Within r2SCAN+rVV10, La2SbS [P-3m1, No. 164] is found to have a resistivity–mean free path product along the worst axis of 69.0 ×10⁻¹⁶ Ω m².
Within r2SCAN+rVV10, Sr2ZnSnN [P21/m, No. 11] is found to have a density of electronic states at εF of 0.41 per eV per atom.